First-principles data

Crystal	Symmetry	Case	Method	Remark	Result
cobalt triphosphide skutterudite	-	Zn incorporated on the Co sublattice, x_Zn = 25%	DFT (PBE)	doubtful	D(E) averaged from about 0.4 eV below to about 0.4 eV above E_F 0.244 states/eV per atom
Ni3In2Bi2	C2/m	-	MACE-MPA-0 (machine-learned potential)	-	ΔH_f -0.04 eV per atom
Sn2GeSi	#156	-	DFT (LDA)	-	D(E) averaged from about 0.4 eV below to about 0.4 eV above E_F 0.120 states/eV per atom
rock-salt cadmium oxide	-	(110) surface, film thickness 11.7 Å	revPBE	-	work function Φ 4.60 eV
CdAgPO4	#63	-	DFT (LDA)	-	ΔH_f -1.68 eV per atom
GaAlNAs	#156	neutral N-site vacancy (next to 1 Al and 3 Ga), 32-atom supercell	DFT (PBEsol)	-	D(E) averaged from about 0.4 eV below to about 0.4 eV above E_F 0.143 states/eV per atom
HfZr	#187	neutral Zr-site vacancy, Zr-rich limit, 36-atom supercell	DFT (PBE)	doubtful: it includes the strain energy of another functional's geometry	formation energy 1.85 eV
antiferrodistortive STO	-	(100) surface, film thickness 8.2 Å	DFT (PBEsol)	-	specific surface energy 1.13 J m⁻²
Pd4Se	#114	(001) surface, film thickness 8.5 Å	DFT (r2SCAN)	doubtful: it includes the strain energy of another functional's geometry	specific surface energy 1.25 J m⁻²
Ga2TeSe	-	Sb incorporated on the Te sublattice in a sheet, biaxial strain ε_∥ = +0.5%, Sb doping level 11.1%	DFT (PBEsol)	doubtful	work function Φ 5.56 eV
MgYAg	#157	neutral antisite Ag on the Y sublattice, 27-atom supercell, elemental reference states	vdW-DF-C09	doubtful: it includes the strain energy of another functional's geometry	formation energy 1.43 eV
Ga2Al2PAs3	#115	-	DFT (r2SCAN)	-	calculated largest spacing between adjacent energy levels near the Fermi level 1.591 eV; calculated occupied-unoccupied gap 1.591 eV
C54 TiGe2	Fddd	(001) surface, 10.9 Å film	optB88-vdW	-	work function Φ 4.12 eV
Heusler LiAg2Sn	#225	(110) surface, film thickness 6.9 Å	PBE+D2	doubtful: it includes the strain energy of another functional's geometry	specific surface energy 1.24 J m⁻²
NbWSi4	#2	-	DFT (r2SCAN)	-	K_0 204 GPa
silicon carbide (SiC)	#40	(100) surface, film thickness 5.7 Å	optB86b-vdW	-	D(E) averaged from about 0.2 eV below to about 0.2 eV above E_F 0.345 states/eV per atom